Cd2CsAsI2 (P-4m2) by r2SCAN+rVV10 -> calculated band-gap energy 1.57 eV
BiLiTe2 (Fdd2), start: r²SCAN by GW (G0W0@r2SCAN) -> calculated band-gap energy 0.98 eV
YOBr3 (P21) by HSE06 -> calculated band-gap energy 2.87 eV
CuNa5PoO2 (P4/mmm) by r²SCAN -> calculated band-gap energy 1.58 eV